Simulation summary

Task: estimate the r2SCAN+rVV10 result for BiGdI6 (space group P-31c).
Answer: calculated lowest direct bandgap 2.66 eV